Formula	System	Functional	Remark	Result
Rh(CO)(ads) on RhAl(110) with Al/Rh termination	-	r2SCAN+rVV10//rev-vdW-DF2	the same calculation in rev-vdW-DF2 missed its lab check	E_f (vs. Rh(s), CH₄(g), H₂O(g), H₂(g)) 1.92 eV
methyl-functionalized amorphous SiO₂ (model of SiOCH) with 2.8 Si-CH₃/nm² and 1.4 OH/nm²	reaction O-H* + Si3H8 → O-SiH2(SiH3)* + SiH4, 1.45 nm² of surface per supercell	optB88-vdW//r2SCAN+rVV10	r2SCAN+rVV10 missed its lab check on barriers; one patch of a glass that a learned potential made; the slab may have a lower form	barrier height measured from the adsorbed state 1.83 eV; ΔE_TS (vs. separated reactants) 1.12 eV